[HISS] Zn3Al (C2/m), (010) plane strained biaxially by -2%: density of states within about 0.2 eV of the Fermi level = 0.236 states/eV per atom, mean Fermi velocity = 15.04 10⁵ m/s
[r²SCAN] ScZrRhCu (F-43m), under 6 GPa pressure: density of states within about 0.2 eV of the Fermi level = 0.669 states/eV per atom, mean Fermi velocity = 4.322 10⁵ m/s
[LDA+SOC] TaAl2 (P6/mmm): density of states within about 0.2 eV of the Fermi level = 0.668 states/eV per atom
[GGA-PBEsol] VWIrCu (Pmmm): density of states within about 0.2 eV of the Fermi level = 0.620 states/eV per atom, mean Fermi velocity = 4.357 10⁵ m/s, shear modulus (Hill average) = 115.6 GPa, Young's modulus (Hill average) = 304.4 GPa, Drude plasma energy (mean over directions) = 5.577 eV, resistivity times mean free path, ρλ (mean over directions) = 8.724 10⁻¹⁶ Ω m²
[LDA (VWN)] Mg4La2AlInO2 (I4/mmm): density of states within about 0.2 eV of the Fermi level = 0.252 states/eV per atom
[SOGGA] SnSiC (P-3m1), +3% uniaxial strain along [1-100]: density of states within about 0.2 eV of the Fermi level = 0.142 states/eV per atom, energy relative to the unstrained cell = 7.957 meV/atom, uniaxial stress, positive in tension = 4.893 GPa
[HSE] SrAg2GaGe (I4mm): density of states within about 0.2 eV of the Fermi level = 0.326 states/eV per atom
[HISS] TiGe (P213): density of states within about 0.2 eV of the Fermi level = 0.637 states/eV per atom
[GGA-PBEsol] Pt3Au2Cu (P-3m1), -1.5% uniaxial strain along [1-100], other dimensions held: density of states within about 0.2 eV of the Fermi level = 0.529 states/eV per atom, energy relative to the unstrained cell = 3.991 meV/atom, uniaxial stress, positive in tension = -5.872 GPa
[mBEEF] ScRhAu2 (P4/mmm), +3% axial strain in the [110] direction: density of states within about 0.2 eV of the Fermi level = 0.129 states/eV per atom, energy relative to the unstrained cell = 4.781 meV/atom, uniaxial stress, positive in tension = 3.249 GPa
[HSE] Sc3As2S (Immm), under 15 GPa pressure: density of states within about 0.2 eV of the Fermi level = 0.200 states/eV per atom
[LDA] CuAu2In (P4/mmm): density of states within about 0.2 eV of the Fermi level = 0.290 states/eV per atom, mean Fermi velocity = 11.36 10⁵ m/s
[HSEsol] CaZn3 (Pm-3m): density of states within about 0.2 eV of the Fermi level = 0.421 states/eV per atom, mean Fermi velocity = 9.048 10⁵ m/s
[BEEF-vdW] La2Ag3AuSi4 (C222), under 3 GPa pressure: density of states within about 0.2 eV of the Fermi level = 0.260 states/eV per atom
[optB86b-vdW] LaC8 (P6/mmm): density of states within about 0.2 eV of the Fermi level = 0.190 states/eV per atom
[AM05+SOC] ordered Sn0.5Si0.125Ge0.375 (R3m): density of states within about 0.2 eV of the Fermi level = 0.121 states/eV per atom
[SCAN] MoPd4 (I4/m), (001) plane strained biaxially by +2%: density of states within about 0.2 eV of the Fermi level = 0.761 states/eV per atom
[HSE] TiW2NbC4 (Pmm2): density of states within about 0.2 eV of the Fermi level = 0.309 states/eV per atom
[PBEsol+SOC] Hf3MnO (Pm-3m): density of states within about 0.2 eV of the Fermi level = 0.674 states/eV per atom, largest spin moment on one atom = 3.055 μB, largest orbital moment on one atom, in size = 0.016 μB
[r²SCAN] Mg3Hf4Zr2 (P-1), under 4 GPa pressure: density of states within about 0.2 eV of the Fermi level = 0.489 states/eV per atom
[GGA-PBEsol] CdPt5As (P4/mmm), on the lattice of CdPt5P: density of states within about 0.2 eV of the Fermi level = 0.446 states/eV per atom
[SCAN] Li3Tl (Fm-3m), under 3 GPa pressure: density of states within about 0.2 eV of the Fermi level = 0.340 states/eV per atom, mean Fermi velocity = 9.413 10⁵ m/s
[TM] AlB4P5 (R3m): density of states within about 0.2 eV of the Fermi level = 0.120 states/eV per atom
[AM05] TiAl3-type Pd3In (I4/mmm), under 7.5 GPa pressure: density of states within about 0.2 eV of the Fermi level = 0.421 states/eV per atom, mean Fermi velocity = 6.215 10⁵ m/s
[r²SCAN] trigonal BaSi2, (10-10) plane strained biaxially by +1.5%: density of states within about 0.2 eV of the Fermi level = 0.266 states/eV per atom, mean Fermi velocity = 5.582 10⁵ m/s, energy relative to the unstrained cell = 3.237 meV/atom, mean in-plane stress, positive in tension = 1.427 GPa
[HSE] HfTiSn2 (P4/mmm), on the lattice of HfTiAl2: density of states within about 0.2 eV of the Fermi level = 0.389 states/eV per atom, mean Fermi velocity = 5.541 10⁵ m/s
[r2SCAN+SOC] Ti2FeH2 (I4/mmm): density of states within about 0.2 eV of the Fermi level = 0.238 states/eV per atom
[r2SCAN+rVV10] ordered Sn0.3Si0.7 (I-4m2), biaxially strained by -1.5% in the (001) plane, cell otherwise fixed: density of states within about 0.2 eV of the Fermi level = 0.121 states/eV per atom, energy relative to the unstrained cell = 6.299 meV/atom, mean in-plane stress, positive in tension = -2.856 GPa
[mBEEF] HfPtGe2 (P4/nmm): density of states within about 0.2 eV of the Fermi level = 0.465 states/eV per atom
[r²SCAN] NbTa2VC2 (Pm): density of states within about 0.2 eV of the Fermi level = 0.315 states/eV per atom, Drude plasma energy (mean over directions) = 3.111 eV, resistivity times mean free path, ρλ (mean over directions) = 23.14 10⁻¹⁶ Ω m²
[r²SCAN] Ta4NiCo (I422), +1% axial strain in the [001] direction: density of states within about 0.2 eV of the Fermi level = 0.894 states/eV per atom
[PBEsol+D3(BJ)] Au4AgSn3 (Pmm2), -1% axial strain in the [001] direction: density of states within about 0.2 eV of the Fermi level = 0.385 states/eV per atom